Calculated properties

| crystal | case | theory | remark | mean distance from P to 2 Si neighbours (for the defect's P) [Å] |
|---|---|---|---|---|
| alpha-quartz O₂Si | P dopant on an O site (PO), C1-symmetric defect with net charge +1 | RPBE at r2SCAN's lattice | the ground state's spin is unsure | 2.216 |